Simulation summary

Within ωB97M-V/SMD//B3LYP-D4 with no outer waters, the neutral complex [Ni(C5H7O2)(OH)(H2O)3] in water (octahedral, triplet, ligand bound by 2 carbonyl O; ligand, in any protonation state: acetylacetonate) is found to have an orbital energy of the HOMO of -8.591 eV, an ε_LUMO (orbital may be diffuse) of 0.668 eV, a ΔG_solv (implicit solvent) of -105.5 kJ/mol and a molecular electric dipole moment of 4.14 D.
Within ωB97M-V/SMD//B3LYP-D4 with no outer waters, Ni(C2H8N2)(H2O)4²⁺ (aq) (octahedral, triplet, ligand bound by 2 amine N; ligand, in any protonation state: ethylenediamine) is found to have an orbital energy of the HOMO of -9.760 eV, an ε_LUMO (orbital may be diffuse) of 0.498 eV, a ΔG_solv (implicit solvent) of -851.0 kJ/mol and a total dipole moment (COM origin) of 2.48 D.
the aqueous species Sn(OH)(H2O)5³⁺ (oct., spin mult. 1) was studied in ωB97M-V/SMD//B3LYP-D4 with no outer waters, where its orbital energy of the HOMO equals -12.259 eV, its ε_LUMO (orbital may be diffuse) equals -0.779 eV, its ΔG_solv (implicit solvent) equals -2026.6 kJ/mol and its total dipole moment (COM origin) equals 7.73 D.
Within ωB97M-V/SMD//B3LYP-D4 with no outer waters, [ScF2(H2O)4]⁺(aq) (oct., spin mult. 1) is found to have an orbital energy of the HOMO of -12.499 eV, an ε_LUMO (orbital may be diffuse) of 0.419 eV, a ΔG_solv (implicit solvent) of -427.5 kJ/mol and a total dipole moment (COM origin) of 16.71 D.
aqueous [Sn(NH3)5]²⁺ (roughly square pyramidal, singlet) was studied in ωB97M-V/SMD//B3LYP-D4 with no outer waters, where its orbital energy of the HOMO equals -8.542 eV, its ε_LUMO (orbital may be diffuse) equals 0.662 eV, its ΔG_solv (implicit solvent) equals -803.2 kJ/mol and its total dipole moment (COM origin) equals 7.39 D.
[Al(C2O4)2(H2O)2]- (solvent: water) (octahedral, singlet, ligand bound by 4 carboxyl O; ligand, in any protonation state: oxalate) was studied in ωB97M-V/SMD//B3LYP-D4 with no outer waters, where its orbital energy of the HOMO equals -10.023 eV, its ε_LUMO (orbital may be diffuse) equals 0.649 eV, its ΔG_solv (implicit solvent) equals -417.4 kJ/mol and its total dipole moment (COM origin) equals 20.83 D.
Ce(C3H3O4)(OH)(H2O)6²⁺ (aq) (square antiprismatic, singlet, ligand bound by 1 carboxyl O, protonated at carboxyl O; ligand, in any protonation state: malonate) was studied in ωB97M-V/SMD//B3LYP-D4 with no outer waters, where its orbital energy of the HOMO equals -10.827 eV, its ε_LUMO (orbital may be diffuse) equals -2.040 eV, its ΔG_solv (implicit solvent) equals -973.4 kJ/mol and its total dipole moment (COM origin) equals 19.60 D.
Within ωB97M-V/SMD//B3LYP-D4 with no outer waters, aqueous [IrCl(H2O)5]³⁺ (octahedral, doublet) is found to have an orbital energy of the HOMO of -11.339 eV, an ε_LUMO (orbital may be diffuse) of -4.148 eV, a ΔG_solv (implicit solvent) of -2097.5 kJ/mol and a total dipole moment (COM origin) of 16.84 D.
the neutral complex [Hf(CH4N2O)(OH)4(H2O)] in water (octahedral, singlet, ligand bound by 1 carbonyl O; ligand, in any protonation state: urea) was studied in ωB97M-V/SMD//B3LYP-D4 with no outer waters, where its orbital energy of the HOMO equals -10.253 eV, its ε_LUMO (orbital may be diffuse) equals 0.673 eV, its ΔG_solv (implicit solvent) equals -186.1 kJ/mol and its molecular electric dipole moment equals 14.86 D.
Within ωB97M-V/SMD//B3LYP-D4 with no outer waters, aqueous [Hg(NH3)3(H2O)2]²⁺ (trigonal bipyramidal, singlet) is found to have an orbital energy of the HOMO of -10.893 eV, an ε_LUMO (orbital may be diffuse) of 0.144 eV, a ΔG_solv (implicit solvent) of -839.1 kJ/mol and a total dipole moment (COM origin) of 0.73 D.
Within ωB97M-V/SMD//B3LYP-D4 with no outer waters, [FeF4]²⁻(aq) (distorted tetrahedral, quintet) is found to have an orbital energy of the HOMO of -7.343 eV, an ε_LUMO (orbital may be diffuse) of 0.996 eV, a ΔG_solv (implicit solvent) of -884.5 kJ/mol and a total dipole moment (COM origin) of 0.02 D.
aqueous [Zn(C6H4O2)(H2O)4] (octahedral, singlet, ligand bound by 2 phenolic O; ligand, in any protonation state: catecholate) was studied in ωB97M-V/SMD//B3LYP-D4 with no outer waters, where its orbital energy of the HOMO equals -7.016 eV, its ε_LUMO (orbital may be diffuse) equals 0.505 eV, its ΔG_solv (implicit solvent) equals -215.7 kJ/mol and its molecular electric dipole moment equals 16.01 D.
[MoO3(C6H4NO2)(H2O)]- (solvent: water) (distorted octahedral, singlet, ligand bound by 1 carboxyl O and 1 ring N; ligand, in any protonation state: picolinate) was studied in ωB97M-V/SMD//B3LYP-D4 with no outer waters, where its orbital energy of the HOMO equals -10.007 eV, its ε_LUMO (orbital may be diffuse) equals 0.048 eV, its ΔG_solv (implicit solvent) equals -334.4 kJ/mol and its total dipole moment (COM origin) equals 15.59 D.
Within ωB97M-V/SMD//B3LYP-D4 with no outer waters, Fe(NH3)3(OH)(H2O)2²⁺ (aq) (oct., spin mult. 6) is found to have an orbital energy of the HOMO of -10.544 eV, an ε_LUMO (orbital may be diffuse) of -1.152 eV, a ΔG_solv (implicit solvent) of -887.8 kJ/mol and a total dipole moment (COM origin) of 7.21 D.
Within ωB97M-V/SMD//B3LYP-D4 with no outer waters, Al(C4H5O6)(H2O)4²⁺ (aq) (octahedral, singlet, ligand bound by 1 alcohol OH and 1 carboxyl O, protonated at alcohol O, carboxyl O and coordinated alcohol O; ligand, in any protonation state: L-tartrate) is found to have an orbital energy of the HOMO of -10.751 eV, an ε_LUMO (orbital may be diffuse) of 0.351 eV, a ΔG_solv (implicit solvent) of -973.3 kJ/mol and a total dipole moment (COM origin) of 19.21 D.
[RuO4]- (solvent: water) (tetrahedral, doublet) was studied in ωB97M-V/SMD//B3LYP-D4 with no outer waters, where its orbital energy of the HOMO equals -8.654 eV, its ε_LUMO (orbital may be diffuse) equals -1.601 eV, its ΔG_solv (implicit solvent) equals -239.5 kJ/mol and its total dipole moment (COM origin) equals 0.01 D.
Within ωB97M-V/SMD//B3LYP-D4 with no outer waters, Ru(CH3N5)(OH)(H2O)4²⁺ (aq) (octahedral, doublet, ligand bound by 1 ring N, protonated at ring N; ligand, in any protonation state: 5-aminotetrazolate) is found to have an orbital energy of the HOMO of -9.495 eV, an ε_LUMO (orbital may be diffuse) of -0.940 eV, a ΔG_solv (implicit solvent) of -912.0 kJ/mol and a total dipole moment (COM origin) of 10.76 D.
[Ni(CH3O3S)(H2O)5]⁺(aq) (octahedral, triplet, ligand bound by 1 sulfuryl O; ligand, in any protonation state: methanesulfonate) was studied in ωB97M-V/SMD//B3LYP-D4 with no outer waters, where its orbital energy of the HOMO equals -10.552 eV, its ε_LUMO (orbital may be diffuse) equals 0.481 eV, its ΔG_solv (implicit solvent) equals -345.6 kJ/mol and its total dipole moment (COM origin) equals 12.30 D.
Within ωB97M-V/SMD//B3LYP-D4 with no outer waters, the neutral complex [Ni(C7H3NO4)(H2O)3] in water (octahedral, triplet, ligand bound by 2 carboxyl O and 1 ring N; ligand, in any protonation state: dipicolinate) is found to have an orbital energy of the HOMO of -9.581 eV, an ε_LUMO (orbital may be diffuse) of 0.271 eV, a ΔG_solv (implicit solvent) of -228.5 kJ/mol and a molecular electric dipole moment of 9.27 D.
Within ωB97M-V/SMD//B3LYP-D4 with no outer waters, [Cu(C2H7NO)2]⁺(aq) (linear, singlet, ligand bound by 2 amine N, protonated at alcohol O ×2; ligand, in any protonation state: ethanolamine) is found to have an orbital energy of the HOMO of -8.888 eV, an ε_LUMO (orbital may be diffuse) of 0.822 eV, a ΔG_solv (implicit solvent) of -246.1 kJ/mol and a total dipole moment (COM origin) of 5.83 D.
the neutral complex [Fe(C6H5O7)(H2O)3] in water (octahedral, sextet, ligand bound by 1 alcohol O and 2 carboxyl O, protonated at carboxyl O; ligand, in any protonation state: citrate) was studied in ωB97M-V/SMD//B3LYP-D4 with no outer waters, where its orbital energy of the HOMO equals -9.772 eV, its ε_LUMO (orbital may be diffuse) equals -1.133 eV, its ΔG_solv (implicit solvent) equals -311.6 kJ/mol and its molecular electric dipole moment equals 25.13 D.
Within ωB97M-V/SMD//B3LYP-D4 with no outer waters, [Sr(NH3)(OH)(H2O)5]⁺(aq) (heptacoordinate PBP geometry, S = 0) is found to have an orbital energy of the HOMO of -9.743 eV, an ε_LUMO (orbital may be diffuse) of 0.333 eV, a ΔG_solv (implicit solvent) of -401.2 kJ/mol and a total dipole moment (COM origin) of 13.35 D.
Within ωB97M-V/SMD//B3LYP-D4 with no outer waters, aqueous [VO2(O2)(OH)]²⁻ (roughly trigonal bipyramidal, singlet, ligand bound by 2 O; ligand, in any protonation state: peroxide) is found to have an orbital energy of the HOMO of -8.620 eV, an ε_LUMO (orbital may be diffuse) of 1.070 eV, a ΔG_solv (implicit solvent) of -940.0 kJ/mol and a total dipole moment (COM origin) of 2.99 D.
Within ωB97M-V/SMD//B3LYP-D4 with no outer waters, C6H8N3O2⁻ in water (singlet, protonated at ring N; ligand, in any protonation state: L-histidinate) is found to have an orbital energy of the HOMO of -8.426 eV, an ε_LUMO (orbital may be diffuse) of 1.103 eV, a ΔG_solv (implicit solvent) of -278.2 kJ/mol and a total dipole moment (COM origin) of 8.77 D.